Simulation summary

hexagonal LiTaO₂ (P6₃/mmc, #194)
functional: vdW-DF-C09
elastic constant C33: 270.4 GPa
elastic constant C44: 84.73 GPa
Poisson's ratio (Hill average): 0.209
longitudinal speed of sound in a polycrystal: 6.032 km/s
transverse speed of sound in a polycrystal: 3.657 km/s
elastic Debye temperature: 568.2 K

trigonal CaPbSeO₆ (P312, #149)
functional: PBEsol
elastic constant C33: 108.0 GPa
elastic constant C44: 37.92 GPa
Poisson's ratio (Hill average): 0.303
longitudinal speed of sound in a polycrystal: 5.165 km/s
transverse speed of sound in a polycrystal: 2.746 km/s
elastic Debye temperature: 386.3 K

hexagonal BaAu₂Si (P6₃/mmc, #194), on the lattice of BaNi2Si
functional: r2SCAN
elastic constant C33: 187.8 GPa
elastic constant C44: 50.79 GPa
Poisson's ratio (Hill average): 0.378
longitudinal speed of sound in a polycrystal: 4.453 km/s
transverse speed of sound in a polycrystal: 1.970 km/s
elastic Debye temperature: 245.0 K

trigonal SrB₂O₃F₂ (P31m, #157)
functional: HSE06
elastic constant C33: 117.0 GPa
elastic constant C44: 41.52 GPa
Poisson's ratio (Hill average): 0.201
longitudinal speed of sound in a polycrystal: 6.506 km/s
transverse speed of sound in a polycrystal: 3.978 km/s
elastic Debye temperature: 606.4 K